Calculated properties

Compound & System & Theory & Remark & Result \\
\hline
short-circuited thin-film capacitor of (001)-oriented P4mm PbTiO3 contacted by the SrO planes of two SrRuO3(001) electrodes & 17 cation planes thick, ending in TiO2, cubic perovskite SrRuO3 strained to fit the film, abrupt single-domain model, planes counted from the interface that the polarization points away from & r²SCAN+rVV10 & not checked against measurements & out-of-plane polar off-centering of cations relative to anions in cation plane 7 0.17 Å; out-of-plane polar off-centering of cations relative to anions in cation plane 8 0.19 Å; out-of-plane polar off-centering of cations relative to anions in cation plane 9 0.17 Å; out-of-plane polar off-centering of cations relative to anions in cation plane 10 0.19 Å; out-of-plane polar off-centering of cations relative to anions in cation plane 11 0.17 Å; out-of-plane polar off-centering of cations relative to anions in cation plane 12 0.19 Å \\
short-circuited thin-film capacitor of (001)-oriented P4mm BaTiO3 contacted by the RuO2 planes of two SrRuO3(001) electrodes & 17 cation-containing layers counted from one interface to the other in the polarization direction, BaO facing the electrodes, film at -2% equibiaxial strain, cubic SrRuO3 perovskite strained into registry with it, atomically abrupt, monodomain & r²SCAN+rVV10 & not checked against measurements & out-of-plane polar off-centering of cations relative to anions in cation plane 7 0.13 Å; out-of-plane polar off-centering of cations relative to anions in cation plane 8 0.15 Å; out-of-plane polar off-centering of cations relative to anions in cation plane 9 0.13 Å; out-of-plane polar off-centering of cations relative to anions in cation plane 10 0.15 Å; out-of-plane polar off-centering of cations relative to anions in cation plane 11 0.13 Å; out-of-plane polar off-centering of cations relative to anions in cation plane 12 0.15 Å \\
shorted parallel-plate capacitor made of (0001)-oriented WZ Al0.67Sc0.33N and (001)-oriented, aluminum-terminated IrAl electrodes & 8 cation planes thick, ordered alloy with zigzag chains of the rarer cation, CsCl-type IrAl strained to fit the film, abrupt single-domain model, planes counted from the interface that the polarization points away from & r²SCAN+rVV10 & not checked against measurements; the electrode is strained by up to 5.7% & out-of-plane polar off-centering of cations relative to anions in cation plane 7 0.53 Å; out-of-plane polar off-centering of cations relative to anions in cation plane 8 0.57 Å \\
a shorted capacitor of tetragonal (P4mm) BaTiO3 (001) between Pt(001) electrodes & 17 cation planes thick, ending in BaO, at -3% biaxial strain, fcc Pt strained to fit the film, single domain, planes counted from the interface that the polarization points away from & r²SCAN+rVV10 & not checked against measurements; an interface reacted & out-of-plane polar off-centering of cations relative to anions in cation plane 7 0.26 Å; out-of-plane polar off-centering of cations relative to anions in cation plane 8 0.25 Å; out-of-plane polar off-centering of cations relative to anions in cation plane 9 0.26 Å; out-of-plane polar off-centering of cations relative to anions in cation plane 10 0.25 Å; out-of-plane polar off-centering of cations relative to anions in cation plane 11 0.27 Å; out-of-plane polar off-centering of cations relative to anions in cation plane 12 0.25 Å \\
(0001)-oriented wurtzite-type AlN between B-terminated ZrB2(0001) electrodes at zero bias & 8-cation-layer film, ZrB2 (AlB2 structure) strained to the film lattice, abrupt monodomain model, polarization pointing from the first layer to the last & r²SCAN+rVV10 & not checked against measurements & out-of-plane polar off-centering of cations relative to anions in cation plane 7 0.61 Å; out-of-plane polar off-centering of cations relative to anions in cation plane 8 0.62 Å \\
MFM capacitor at 0 V (ferroelectric: tetragonal P4mm BaTiO3 (001), both electrodes: Ag (001)) & 17 cation planes thick, ending in TiO2, fcc Ag strained to fit the film, abrupt single-domain model, planes counted from the interface that the polarization points away from & r²SCAN+rVV10 & not checked against measurements & out-of-plane polar off-centering of cations relative to anions in cation plane 7 0.12 Å; out-of-plane polar off-centering of cations relative to anions in cation plane 8 0.09 Å; out-of-plane polar off-centering of cations relative to anions in cation plane 9 0.10 Å; out-of-plane polar off-centering of cations relative to anions in cation plane 10 0.07 Å; out-of-plane polar off-centering of cations relative to anions in cation plane 11 0.06 Å; out-of-plane polar off-centering of cations relative to anions in cation plane 12 0.02 Å \\
(0001)-oriented wurtzite-type GaN between Re(0001) electrodes at zero bias & 8 cation planes thick, hcp Re strained to fit the film, abrupt single-domain model, planes counted from the interface that the polarization points away from & r²SCAN+rVV10 & not checked against measurements & out-of-plane polar off-centering of cations relative to anions in cation plane 7 0.65 Å; out-of-plane polar off-centering of cations relative to anions in cation plane 8 0.71 Å \\
shorted parallel-plate capacitor made of (0001)-oriented WZ ZnO and (111)-oriented, nitrogen-terminated NbN electrodes & monodomain film of 8 cation layers, rocksalt NbN electrodes strained to the film lattice, sharp interfaces, layer index increasing along P & r²SCAN+rVV10 & not checked against measurements; an electrode reconstructed & out-of-plane polar off-centering of cations relative to anions in cation plane 7 0.63 Å; out-of-plane polar off-centering of cations relative to anions in cation plane 8 0.65 Å \\
shorted MIM capacitor with a wurtzite Al0.67Sc0.33N(0001) dielectric and Al(111) electrodes & 8 cation planes thick, ordered alloy with zigzag chains of the rarer cation, fcc Al strained to fit the film, abrupt single-domain model, with 1/3 N added for each outermost cation at its top interface, polarized away from the top interface, planes counted from the interface that the polarization points away from & r²SCAN+rVV10 & not checked against measurements; an electrode reconstructed & out-of-plane polar off-centering of cations relative to anions in cation plane 7 0.50 Å; out-of-plane polar off-centering of cations relative to anions in cation plane 8 0.55 Å \\
MFM capacitor at 0 V (ferroelectric: tetragonal P4mm PbTiO3 (001), both electrodes: Pt (001)) & 17 cation planes thick, ending in PbO, at -3% biaxial strain, fcc Pt strained to fit the film, abrupt single-domain model, planes counted from the interface that the polarization points away from & r²SCAN+rVV10 & not checked against measurements & out-of-plane polar off-centering of cations relative to anions in cation plane 7 0.66 Å; out-of-plane polar off-centering of cations relative to anions in cation plane 8 0.48 Å; out-of-plane polar off-centering of cations relative to anions in cation plane 9 0.66 Å; out-of-plane polar off-centering of cations relative to anions in cation plane 10 0.48 Å; out-of-plane polar off-centering of cations relative to anions in cation plane 11 0.66 Å; out-of-plane polar off-centering of cations relative to anions in cation plane 12 0.48 Å \\
a shorted capacitor of tetragonal (P4mm) PbTiO3 (001) between Rh-ended RhAl(001) electrodes & 17 cation planes thick, ending in TiO2, CsCl-type RhAl strained to fit the film, abrupt single-domain model, planes counted from the interface that the polarization points away from & r²SCAN+rVV10 & not checked against measurements; the electrode is strained by up to 7.8% & out-of-plane polar off-centering of cations relative to anions in cation plane 7 0.27 Å; out-of-plane polar off-centering of cations relative to anions in cation plane 8 0.35 Å; out-of-plane polar off-centering of cations relative to anions in cation plane 9 0.27 Å; out-of-plane polar off-centering of cations relative to anions in cation plane 10 0.35 Å; out-of-plane polar off-centering of cations relative to anions in cation plane 11 0.27 Å; out-of-plane polar off-centering of cations relative to anions in cation plane 12 0.35 Å \\
a shorted capacitor of wurtzite AlN (0001) between Rh(001) electrodes & 8 cation planes thick, fcc Rh strained to fit the film, abrupt single-domain model, planes counted from the interface that the polarization points away from & r²SCAN+rVV10 & not checked against measurements & out-of-plane polar off-centering of cations relative to anions in cation plane 7 0.59 Å; out-of-plane polar off-centering of cations relative to anions in cation plane 8 0.64 Å \\
(0001)-oriented wurtzite-type Al0.67Sc0.33N between Zr(0001) electrodes at zero bias & 8 cation planes thick, ordered alloy with zigzag chains of the rarer cation, hcp Zr strained to fit the film, single domain, planes counted from the interface that the polarization points away from & r²SCAN+rVV10 & not checked against measurements; an interface reacted & out-of-plane polar off-centering of cations relative to anions in cation plane 7 0.50 Å; out-of-plane polar off-centering of cations relative to anions in cation plane 8 -0.91 Å \\
a shorted capacitor of tetragonal (P4mm) PbTiO3 (001) between V(001) electrodes & 17 cation planes thick, ending in TiO2, bcc V strained to fit the film, abrupt single-domain model, planes counted from the interface that the polarization points away from & r²SCAN+rVV10 & not checked against measurements; the electrode is strained by up to 7.9% & out-of-plane polar off-centering of cations relative to anions in cation plane 7 0.34 Å; out-of-plane polar off-centering of cations relative to anions in cation plane 8 0.46 Å; out-of-plane polar off-centering of cations relative to anions in cation plane 9 0.33 Å; out-of-plane polar off-centering of cations relative to anions in cation plane 10 0.44 Å; out-of-plane polar off-centering of cations relative to anions in cation plane 11 0.32 Å; out-of-plane polar off-centering of cations relative to anions in cation plane 12 0.41 Å \\
a shorted capacitor of wurtzite AlN (0001) between RuO2-ended SrRuO3(001) electrodes & 8 cation planes thick, cubic perovskite SrRuO3 strained to fit the film, single domain, planes counted from the interface that the polarization points away from & r²SCAN+rVV10 & not checked against measurements; an electrode reconstructed; an interface reacted & out-of-plane polar off-centering of cations relative to anions in cation plane 7 0.57 Å; out-of-plane polar off-centering of cations relative to anions in cation plane 8 0.58 Å \\
shorted parallel-plate capacitor made of (0001)-oriented WZ Al0.67Sc0.33N and (111)-oriented, carbon-terminated TiC electrodes & 8 cation planes thick, ordered alloy with zigzag chains of the rarer cation, rock-salt TiC strained to fit the film, single domain, planes counted from the interface that the polarization points away from & r²SCAN+rVV10 & not checked against measurements; the electrode is strained by up to 7.1%; an electrode reconstructed; an interface reacted & out-of-plane polar off-centering of cations relative to anions in cation plane 7 0.43 Å; out-of-plane polar off-centering of cations relative to anions in cation plane 8 0.47 Å \\
(0001)-oriented wurtzite-type Ga0.67Sc0.33N between N-terminated MoN(0001) electrodes at zero bias & 8 cation planes thick, ordered alloy with zigzag chains of the rarer cation, NiAs-type MoN strained to fit the film, abrupt single-domain model, planes counted from the interface that the polarization points away from & r²SCAN+rVV10 & not checked against measurements; an electrode reconstructed & out-of-plane polar off-centering of cations relative to anions in cation plane 7 0.57 Å; out-of-plane polar off-centering of cations relative to anions in cation plane 8 0.63 Å \\
shorted parallel-plate capacitor made of (0001)-oriented WZ GaN and (101)-oriented, oxygen-terminated IrO2 electrodes & 8 cation planes thick, rutile IrO2 strained to fit the film, single domain, planes counted from the interface that the polarization points away from & r²SCAN+rVV10 & not checked against measurements; the electrode is strained by up to 5.6%; an interface reacted & out-of-plane polar off-centering of cations relative to anions in cation plane 7 0.65 Å; out-of-plane polar off-centering of cations relative to anions in cation plane 8 0.65 Å \\
a shorted capacitor of wurtzite GaN (0001) between Zr-ended ZrN(111) electrodes & 8 cation planes thick, rock-salt ZrN strained to fit the film, abrupt single-domain model, planes counted from the interface that the polarization points away from & r²SCAN+rVV10 & not checked against measurements & out-of-plane polar off-centering of cations relative to anions in cation plane 7 0.69 Å; out-of-plane polar off-centering of cations relative to anions in cation plane 8 -0.99 Å \\
a shorted capacitor of tetragonal (P4mm) BaTiO3 (001) between TiC(001) electrodes & 16 cation planes thick, ending in TiO2 below and BaO above, rock-salt TiC strained to fit the film, abrupt single-domain model, polarized away from the top interface, planes counted from the interface that the polarization points away from & r²SCAN+rVV10 & not checked against measurements; the electrode is strained by up to 8.2% & out-of-plane polar off-centering of cations relative to anions in cation plane 7 0.13 Å; out-of-plane polar off-centering of cations relative to anions in cation plane 8 0.14 Å; out-of-plane polar off-centering of cations relative to anions in cation plane 9 0.12 Å; out-of-plane polar off-centering of cations relative to anions in cation plane 10 0.14 Å; out-of-plane polar off-centering of cations relative to anions in cation plane 11 0.12 Å; out-of-plane polar off-centering of cations relative to anions in cation plane 12 0.13 Å \\
MFM capacitor of tetragonal (P4mm) BaTiO3 (001) with its Co-terminated CoAl(001) top and bottom electrodes shorted & 16 cation planes thick, ending in TiO2 below and BaO above, CsCl-type CoAl strained to fit the film, abrupt single-domain model, polarized away from the top interface, planes counted from the interface that the polarization points away from & r²SCAN+rVV10 & not checked against measurements & out-of-plane polar off-centering of cations relative to anions in cation plane 7 0.09 Å; out-of-plane polar off-centering of cations relative to anions in cation plane 8 0.11 Å; out-of-plane polar off-centering of cations relative to anions in cation plane 9 0.09 Å; out-of-plane polar off-centering of cations relative to anions in cation plane 10 0.11 Å; out-of-plane polar off-centering of cations relative to anions in cation plane 11 0.09 Å; out-of-plane polar off-centering of cations relative to anions in cation plane 12 0.11 Å \\
a shorted capacitor of tetragonal (P4mm) PbZr0.5Ti0.5O3 (001) between VO2-ended SrVO3(001) electrodes & 17 cation planes thick, ending in PbO, ordered alloy, cubic perovskite SrVO3 strained to fit the film, abrupt single-domain model, planes counted from the interface that the polarization points away from & r²SCAN+rVV10 & not checked against measurements & out-of-plane polar off-centering of cations relative to anions in cation plane 7 0.42 Å; out-of-plane polar off-centering of cations relative to anions in cation plane 8 0.32 Å; out-of-plane polar off-centering of cations relative to anions in cation plane 9 0.42 Å; out-of-plane polar off-centering of cations relative to anions in cation plane 10 0.32 Å; out-of-plane polar off-centering of cations relative to anions in cation plane 11 0.42 Å; out-of-plane polar off-centering of cations relative to anions in cation plane 12 0.32 Å \\
a shorted capacitor of tetragonal (P4mm) BaTiO3 (001) between Pd(001) electrodes & 17 cation planes thick, ending in BaO, fcc Pd strained to fit the film, abrupt single-domain model, planes counted from the interface that the polarization points away from & r²SCAN+rVV10 & not checked against measurements & out-of-plane polar off-centering of cations relative to anions in cation plane 7 0.11 Å; out-of-plane polar off-centering of cations relative to anions in cation plane 8 0.13 Å; out-of-plane polar off-centering of cations relative to anions in cation plane 9 0.11 Å; out-of-plane polar off-centering of cations relative to anions in cation plane 10 0.13 Å; out-of-plane polar off-centering of cations relative to anions in cation plane 11 0.11 Å; out-of-plane polar off-centering of cations relative to anions in cation plane 12 0.13 Å \\
a shorted capacitor of tetragonal (P4mm) PbTiO3 (001) between Ag(001) electrodes & 17 cation planes thick, ending in TiO2, fcc Ag strained to fit the film, abrupt single-domain model, planes counted from the interface that the polarization points away from & r²SCAN+rVV10 & not checked against measurements; the electrode is strained by up to 5.0% & out-of-plane polar off-centering of cations relative to anions in cation plane 7 0.23 Å; out-of-plane polar off-centering of cations relative to anions in cation plane 8 0.28 Å; out-of-plane polar off-centering of cations relative to anions in cation plane 9 0.23 Å; out-of-plane polar off-centering of cations relative to anions in cation plane 10 0.28 Å; out-of-plane polar off-centering of cations relative to anions in cation plane 11 0.22 Å; out-of-plane polar off-centering of cations relative to anions in cation plane 12 0.27 Å \\